{"formula": "amorphous indium gallium zinc oxide with an atomic ratio of In:Ga:Zn = 2:1:3", "case": "Ga atom (bonded to 4 O; 3.40 Å from the defect) at interstitial H (charge -1; as H on metal; nearest metals Ga at 1.7 Å, Zn at 2.0 Å, Zn at 2.4 Å, Zn at 2.8 Å and Zn at 3.2 Å)", "xc": "LAK on r2SCAN geometries", "remark": "such values missed their lab check; a learned potential made the glass; usually not the lowest form at this charge", "C_Q (e²qQ/h) of ⁷¹Ga [MHz]": -15.6}
{"formula": "low-density a-InGaZnO₄ model with ρ = 5.24 g·cm⁻³", "case": "Ga atom (bonded to 4 O; 3.98 Å from the defect) at interstitial H (charge -1; as a hydroxyl; nearest metals Zn at 2.4 Å, Zn at 2.5 Å, Zn at 2.6 Å, In at 3.1 Å and Ga at 3.3 Å)", "xc": "r²SCAN", "remark": "such values missed their lab check; a learned potential made the glass; metals trap two of the electrons, and in HSE06 such forms are almost never as stable as charge +1; includes a lasting rearrangement of the glass", "C_Q (e²qQ/h) of ⁷¹Ga [MHz]": 23.0, "quadrupolar asymmetry": 0.76}
{"formula": "amorphous indium gallium zinc oxide with an atomic ratio of In:Ga:Zn = 3:1:2", "case": "Ga atom (bonded to 4 O at 1.80 to 1.87 Å), defect-free, quenched sample 1", "xc": "r²SCAN", "remark": "such values missed their lab check; a learned potential made the glass", "C_Q (e²qQ/h) of ⁷¹Ga [MHz]": -16.9, "quadrupolar asymmetry": 0.61}
{"formula": "glassy Ga₂O₃", "case": "Ga atom (bonded to 5 O; 3.94 Å from the defect) at an O vacancy holding two H (charge +2; as one H on metal and a hydroxyl; the missing O was bonded to 3 Ga; nearest metals Ga at 1.8 Å, Ga at 1.9 Å, Ga at 2.4 Å, Ga at 3.1 Å and Ga at 3.5 Å)", "xc": "r²SCAN", "remark": "such values missed their lab check; a learned potential made the glass", "C_Q (e²qQ/h) of ⁷¹Ga [MHz]": -12.5, "quadrupolar asymmetry": 0.51}
{"formula": "amorphous indium gallium zinc oxide with an atomic ratio of In:Ga:Zn = 1:3:2", "case": "Ga atom (bonded to 5 O; 3.48 Å from the defect) at an O vacancy holding two H (charge 0; as two H on metals; the missing O was bonded to 1 Ga and 3 Zn; nearest metals Ga at 1.8 Å, Zn at 2.0 Å, Zn at 2.2 Å, Zn at 2.2 Å and Ga at 3.0 Å)", "xc": "LAK on r2SCAN geometries", "remark": "such values missed their lab check; a learned potential made the glass", "C_Q (e²qQ/h) of ⁷¹Ga [MHz]": -20.6}
{"formula": "a-InGaO (In:Ga = 1:1)", "case": "Ga atom (bonded to 4 O at 1.81 to 1.85 Å), defect-free, quenched sample 3", "xc": "r2SCAN with semicore states", "remark": "such values missed their lab check; a learned potential made the glass; the sign means little, as η is near 1", "C_Q (e²qQ/h) of ⁷¹Ga [MHz]": -6.1}
{"formula": "a-InGaO (In:Ga = 2:1)", "case": "Ga atom (bonded to 4 O at 1.83 to 1.94 Å), defect-free, quenched sample 1", "xc": "r²SCAN", "remark": "such values missed their lab check; a learned potential made the glass", "C_Q (e²qQ/h) of ⁷¹Ga [MHz]": 19.2, "quadrupolar asymmetry": 0.56}
{"formula": "amorphous In-Ga-Zn oxide (In:Ga:Zn = 2:2:1)", "case": "Ga atom (bonded to 4 O at 1.83 to 1.86 Å) (the 3rd highest in coupling of 3 such), defect-free, quenched sample 8", "xc": "r2SCAN with semicore states", "remark": "such values missed their lab check; a learned potential made the glass", "C_Q (e²qQ/h) of ⁷¹Ga [MHz]": -10.4}
{"formula": "amorphous indium gallium zinc oxide with an atomic ratio of In:Ga:Zn = 1:1:4", "case": "Ga atom (bonded to 4 O; 3.99 Å from the defect) at interstitial H (charge -1; as H on metal; nearest metals Zn at 1.6 Å, Zn at 1.7 Å, Zn at 2.9 Å, Ga at 3.2 Å and In at 3.5 Å)", "xc": "LAK on r2SCAN geometries", "remark": "such values missed their lab check; a learned potential made the glass; usually not the lowest form at this charge; includes a lasting rearrangement of the glass", "C_Q (e²qQ/h) of ⁷¹Ga [MHz]": -17.9}
{"formula": "amorphous indium gallium zinc oxide with an atomic ratio of In:Ga:Zn = 1:3:6", "case": "Ga atom (with a share of the trapped electrons; neighbours O at 1.86, 1.89 and 1.97 Å; nearest metal Ga at 2.58 Å; 1.31 Å from the defect) at an O vacancy (charge 0; the missing O was bonded to 2 Ga and 1 Zn; nearest metals Ga at 1.3 Å, Ga at 1.3 Å, Zn at 3.0 Å, Zn at 3.0 Å and Zn at 3.5 Å)", "xc": "LAK on r2SCAN geometries", "remark": "such values missed their lab check; a learned potential made the glass; includes a lasting rearrangement of the glass", "C_Q (e²qQ/h) of ⁷¹Ga [MHz]": 18.4, "quadrupolar asymmetry": 0.59}
{"formula": "amorphous indium gallium zinc oxide with an atomic ratio of In:Ga:Zn = 4:1:1", "case": "Ga atom (bonded to 4 O; 3.59 Å from the defect) at an O vacancy (charge 0; the missing O was bonded to 3 In and 1 Zn; nearest metals In at 1.9 Å, In at 2.0 Å, In at 2.4 Å, Zn at 2.7 Å and Ga at 3.6 Å)", "xc": "r²SCAN", "remark": "such values missed their lab check; a learned potential made the glass; it may ionize in a larger cell", "C_Q (e²qQ/h) of ⁷¹Ga [MHz]": -13.1, "quadrupolar asymmetry": 0.38}
{"formula": "amorphous indium gallium zinc oxide with an atomic ratio of In:Ga:Zn = 2:1:2", "case": "Ga atom (bonded to 4 O; to 5 O without the defect; 3.30 Å from the defect) at an O vacancy holding one H (charge +1; as H on metal; the missing O was bonded to 1 In, 1 Ga and 2 Zn; nearest metals Zn at 2.0 Å, Zn at 2.0 Å, Ga at 2.2 Å, In at 2.9 Å and Zn at 3.1 Å)", "xc": "HSE06 on r2SCAN geometries", "remark": "such values missed their lab check; a learned potential made the glass; includes a lasting rearrangement of the glass", "C_Q (e²qQ/h) of ⁷¹Ga [MHz]": 21.1}
{"formula": "a-GaZnO (Ga:Zn = 5:1)", "case": "Ga atom (bonded to 4 O at 1.85 to 1.87 Å) (the higher in coupling of 2 such), defect-free, quenched sample 2", "xc": "HSE06 on r2SCAN geometries", "remark": "such values missed their lab check; a learned potential made the glass", "C_Q (e²qQ/h) of ⁷¹Ga [MHz]": 19.3}
{"formula": "amorphous indium gallium zinc oxide with an atomic ratio of In:Ga:Zn = 2:1:1", "case": "Ga atom (bonded to 5 O; 3.93 Å from the defect) at an O vacancy (charge +2; the missing O was bonded to 3 In and 1 Zn; nearest metals In at 2.2 Å, In at 2.2 Å, In at 2.4 Å, Zn at 2.9 Å and In at 3.6 Å)", "xc": "r²SCAN", "remark": "such values missed their lab check; a learned potential made the glass; includes a lasting rearrangement of the glass", "C_Q (e²qQ/h) of ⁷¹Ga [MHz]": 12.0, "quadrupolar asymmetry": 0.24}
{"formula": "amorphous indium gallium zinc oxide with an atomic ratio of In:Ga:Zn = 1:1:2", "case": "Ga atom (bonded to 4 O at 1.83 to 1.85 Å), defect-free, quenched sample 3", "xc": "r²SCAN", "remark": "such values missed their lab check; a learned potential made the glass", "C_Q (e²qQ/h) of ⁷¹Ga [MHz]": 6.2, "quadrupolar asymmetry": 0.54}
{"formula": "a-InGaO (In:Ga = 1:5)", "case": "Ga atom (bonded to 5 O; 3.46 Å from the defect) at interstitial H (charge +1; as a hydroxyl; nearest metals Ga at 2.3 Å, Ga at 2.6 Å, Ga at 2.6 Å, Ga at 2.7 Å and Ga at 2.9 Å)", "xc": "r²SCAN", "remark": "such values missed their lab check; a learned potential made the glass", "C_Q (e²qQ/h) of ⁷¹Ga [MHz]": 21.9, "quadrupolar asymmetry": 0.28}
{"formula": "amorphous indium gallium zinc oxide with an atomic ratio of In:Ga:Zn = 1:2:1", "case": "Ga atom (bonded to 4 O at 1.82 to 1.89 Å) (the higher in coupling of 2 such), defect-free, quenched sample 2", "xc": "r²SCAN", "remark": "such values missed their lab check; a learned potential made the glass", "C_Q (e²qQ/h) of ⁷¹Ga [MHz]": 19.9, "quadrupolar asymmetry": 0.45}
{"formula": "a-InGaO (In:Ga = 1:2)", "case": "Ga atom (bonded to 4 O at 1.80 to 1.86 Å), defect-free, quenched sample 2", "xc": "HSE06 on r2SCAN geometries", "remark": "such values missed their lab check; a learned potential made the glass", "C_Q (e²qQ/h) of ⁷¹Ga [MHz]": 18.6}
{"formula": "a-GaZnO (Ga:Zn = 1:2)", "case": "Ga atom (bonded to 4 O; 3.42 Å from the defect) at an O vacancy holding two H (charge 0; as two H on metals; the missing O was bonded to 2 Ga and 1 Zn; nearest metals Ga at 1.8 Å, Zn at 2.0 Å, Zn at 2.5 Å, Zn at 2.6 Å and Zn at 3.5 Å)", "xc": "HSE06 on r2SCAN geometries", "remark": "such values missed their lab check; a learned potential made the glass; includes a lasting rearrangement of the glass", "C_Q (e²qQ/h) of ⁷¹Ga [MHz]": 12.4}
{"formula": "amorphous indium gallium zinc oxide with an atomic ratio of In:Ga:Zn = 10:1:1", "case": "Ga atom (bonded to 4 O; 3.58 Å from the defect) at an O vacancy holding one H (charge +1; as H on metal; the missing O was bonded to 3 In; nearest metals In at 1.8 Å, In at 2.2 Å, In at 2.3 Å, In at 3.2 Å and In at 3.6 Å)", "xc": "r²SCAN", "remark": "such values missed their lab check; a learned potential made the glass; the sign means little, as η is near 1", "C_Q (e²qQ/h) of ⁷¹Ga [MHz]": 12.9, "quadrupolar asymmetry": 0.93}